24R-SiC in R3m; r2SCAN+rVV10; magnetization M 0.00 μ_B/atom
TaVO5 in Pnma; r2SCAN+rVV10; magnetization M 0.00 μ_B/atom
InSI in P21/c; HSE; formation energy per atom -0.66 eV/atom
RuAs4 in P2_1/c; HSE; computed E_g (direct) 0.98 eV
Tc2Si in I4/mmm; isotropic Eliashberg theory in PBEsol; superconducting transition temperature from isotropic Eliashberg theory 0.8 K
AlGeTe3 in P-31m; strained cells' levels (r2SCAN, without spin-orbit coupling); electron deformation potential 2.9 eV
La3InTe2 in Immm; HSE; Λ at κ_cum/κ_L = 0.5 (HSE06 phonon BTE, 300 K) 42.5 nm; four-phonon scattering fraction for heat-carrying phonons at room temperature (BTE, HSE06) 11.1 %
La2Zn2O5 in Pnma; HSE; computed bandgap 3.54 eV
wittichenite-type Cu3SbS3; HSE; computed bandgap 1.87 eV [observed: Cu3SbS3 (I-43m): band gap 1.0 eV (approximate)]
thiogallate-type cadmium aluminum sulfide; AMSET (on r2SCAN's bands); μ_e in the photodiode 95.2 cm²/(V s); hole mobility in the photodiode 2.6 cm²/(V s)
Sb2Te2S in R-3m, temperature: 300, mass of: S, mass: 79.0; Boltzmann equation in r2SCAN+rVV10, with S's mass set to 79; average lattice thermal conductivity at room temperature (BTE, r2SCAN) with the atomic mass of one element changed 1.39 W m⁻¹ K⁻¹; phonon thermal conductivity κ_ph in the highest-κ direction at room temperature, from the Boltzmann equation with r2SCAN and a modified mass for one element 1.85 W m⁻¹ K⁻¹; smallest principal component of the lattice thermal conductivity tensor at room temperature from the Boltzmann transport equation with r²SCAN and a modified mass for one element 0.47 W m⁻¹ K⁻¹; ratio of maximum to minimum directional lattice thermal conductivity at room temperature from the Boltzmann transport equation with r2SCAN and an altered atomic mass for one element 3.90; direction-averaged κ_L at room temperature without isotope scattering (r2SCAN phonon BTE, modified atomic mass for one element) 1.39 W m⁻¹ K⁻¹; mean relative phonon linewidth at room temperature (BTE, r2SCAN, one element's mass changed) 6.60 %
Tl2Te3O7 in P-1; r²SCAN; clamped-ion dielectric permittivity ε(∞) 4.70; lowest optical phonon frequency at Γ 25 cm-1; frequency of the highest optical mode at the Γ point (LO–TO splitting included) 776 cm-1